First-principles data

| Crystal | Space group | Case | Theory | Remark | Result |
|---|---|---|---|---|---|
| gas-phase reaction TeH(nPr) → TeH2 + propene | - | - | ωB97M(2)//PBE0-D3(BJ) | not checked against measurements | ΔH‡ (298 K), one step 229.0 kJ mol⁻¹ |
| Mn at the Σ5 (001) twist grain boundary in fcc Ir | - | on the Ir site under the strongest compression, 1 solute/0.74 nm² | r2SCAN | this method missed its lab check | E_seg relative to a substitutional site in bulk Ir (negative if bound) -0.07 eV |
| polar orthorhombic (Pca21) HfO2 with uncompensated vacancies on 3.12% of the O sites | - | stress-free, Hf32O62 cell | r2SCAN | not checked against measurements | K_VRH 215 GPa; Hill average of the shear modulus, μH 116 GPa |
| amorphous In-Ga-Zn-O (In:Ga:Zn = 5:1:3) | - | O atom (bonded to 3 In; 3.67 Å from the defect) at interstitial H (charge -1; as H on metal; nearest metals Zn at 1.7 Å, Zn at 1.8 Å, Zn at 1.9 Å, In at 3.3 Å and In at 3.3 Å) | HSE06 on r²SCAN geometries | such values missed their lab check; a learned potential made the glass; usually not the lowest form at this charge | C_Q(¹⁷O) 6.45 MHz |
| HfO2 | Pca21 | interstitial Pd | r2SCAN | - | d_min(Pd–O), q = -4 2.13 Å |
| formation of neutral [AuCl2(OH)(H2O)] and H⁺ from the [AuCl2(H2O)2]⁺ cation in water | - | - | DLPNO-CCSD(T)/CBS//B3LYP-D4 plus ωB97M-V/SMD solvation with no outer waters and a literature proton hydration energy | the same calculation in ωB97M-V/SMD missed its lab check; the method's mean absolute error on like measurements is 4.4 log units | acidity constant pK_a at 25 °C -6.5 |
| clean C54-TiSi2(001) with adsorbed SiH4 | - | not dissociated, surface concentration 0.64E14 cm-2 | RPBE | not checked against measurements; the thin slab distorts; the surface is metastable, as it has a lower form | E_ads (negative for stable adsorption) -0.37 eV |
| amorphous indium zinc oxide with an atomic In:Zn ratio of 1:3 | - | O atom (bonded to 4 Zn; 2.89 Å from the defect) at interstitial H (charge -1; as a hydroxyl; nearest metals Zn at 2.3 Å, Zn at 2.5 Å, Zn at 2.6 Å, In at 2.7 Å and Zn at 3.0 Å) | HSE06 on r²SCAN geometries | such values missed their lab check; a learned potential made the glass; it may ionize in a larger cell; metals trap two of the electrons, and in HSE06 such forms are almost never as stable as charge +1 | C_Q(¹⁷O) 2.63 MHz |
| N_O in amorphous In-Ga-Zn-O (In:Ga:Zn = 10:1:1) | - | O site with Zn–O = 1.97 Å, In–O = 2.13, 2.21 Å and Ga–O = 2.15 Å before defect formation | HSE06 | a learned potential made the glass; not checked against measurements, and a related check on crystals missed; the RPA puts such levels lower in energy; one site in one model | (1+/1-) level's depth below the conduction band minimum 0.26 eV |
| F⁻ coordination to aqueous [InF4(H2O)2]⁻ that releases H2O and forms [InF5(H2O)]²⁻ | - | - | r²SCAN-D4/SMD//B3LYP-D4 with 12 explicit outer waters | the same calculation in ωB97M-V/SMD missed its lab check; the method's mean absolute error on like measurements is 1.9 log units | log K for binding at 25 °C -1.4 |
| amorphous SiO2 with 4.1 OH per nm² | - | O atom (in a molecule with no bond to the surface; bonded to C and Si; accepting an H bond from O; one of 2 alike) of intact adsorbed Si(nPr)(OMe)3, coverage 0.69 per nm² | HSE06 ΔSCF on r²SCAN+rVV10 geometries | not checked against measurements; one small patch, and a learned potential made the glass; the surface is metastable, as it has a lower form | core-level O 1s binding-energy shift (relative to O bonded to C and Si in gaseous Si(nPr)(OMe)3) 0.37 eV |
| Br overlayer of adatoms on Si-terminated Mo3Si(110) | - | 1.35 nm² of surface per periodic cell | rev-vdW-DF2 | the surface itself rearranges; lies above a mixture of thinner and denser layers in rev-vdW-DF2 | work function at an adsorbate density of 9.6 nm⁻² 5.39 eV; average net Bader charge on each adsorbate at 9.6 nm^-2 -0.50 e |
| Janus MoSSe homobilayer with atomic sequence S-Mo-Se-Se-Mo-S and stacking sequence AbA BcB from bottom to top | - | sites labeled bottom to top, uppercase for anions, external vertical field D/ε0, upward taken as positive, frozen geometry, potential in the vacuum above minus that below, external linear potential removed | rev-vdW-DF2 | not checked against measurements | electrostatic potential jump at a displacement field of -2 V/nm -2218.1 mV; electrostatic potential jump at a displacement field of -1 V/nm -1128.9 mV; electrostatic potential jump at a displacement field of -0.4 V/nm -475.8 mV; electrostatic potential jump at a displacement field of 0 V/nm -40.1 mV; electrostatic potential jump at a displacement field of 0.4 V/nm 395.7 mV; electrostatic potential jump at a displacement field of 1 V/nm 1048.7 mV |
| amorphous Ga2O3 | - | O atom (neighbours Ga at 1.89 Å (which has 5 O), Ga at 1.90 Å (4 O), Ga at 1.93 Å (4 O); 3.84 Å from the defect) at an O vacancy (charge +2; the missing O was bonded to 3 Ga; nearest metals Ga at 1.7 Å, Ga at 2.0 Å, Ga at 2.0 Å, Ga at 3.0 Å and Ga at 3.5 Å), spectrum broadened by 1 eV, photon energies calibrated using the experimental ZnO peak | LAK with a full core hole on r²SCAN geometries | not checked against measurements; a learned potential made the glass; includes a lasting rearrangement of the glass | O K-edge XAS peak cross-section (1st of 3 peaks) 1.36 Mb; σ_peak (O K-edge, 2nd of 3 peaks) 0.77 Mb; σ_peak (O K-edge XAS, peak 3 of 3) 0.42 Mb |
| [Ru(C6H4O2)(H2O)4]+ in aqueous media | - | octahedral, doublet, ligand bound by 2 phenolic O; ligand, in any protonation state: catecholate | ωB97M-V/SMD//B3LYP-D4 with no outer waters | - | lowest Wiberg bond order from Ru to the ligand's phenolic O 0.61; highest Wiberg bond order from Ru to the ligand's phenolic O 0.62; lowest Ru–OH2 Wiberg bond index 0.27; greatest Ru–Ow Wiberg index among the water ligands 0.34 |
| Sc-doped wurtzite AlN with Sc on 33.3% of cation sites | - | (0001) film, +2% epitaxial strain, one Al32Sc16N48 SQS supercell | PBEsol | not checked against measurements | cell length a 3.334 Å; c-axis length 4.815 Å |